Simulation summary

Crystal; System; Functional; Remark; Solution energy per Ga, taking up β-Ga2O3 and giving off monoclinic ZrO2 [eV per Ga]
vacuum-separated ZrO2 (100) slab containing 6 cation planes and constructed from the non-centrosymmetric orthorhombic structure (space group Pca2_1); P ∥ c, bare 1×2 slab cell, 2 Ga-for-Zr substitution(s) and 1 O vacancy per 51 Å², dopants mid-film; one-shot HSE06 on r2SCAN+rVV10 orbitals and geometries; "not checked against measurements; the doped film is only metastable"; 1.002